crystal  space group  method  average Bader volume of Ca [Å³]  average Bader volume of V [Å³]  average Bader volume of O [Å³]
monoclinic V2CaO6  #15  DFT-r2SCAN  12.2  7.6  18.2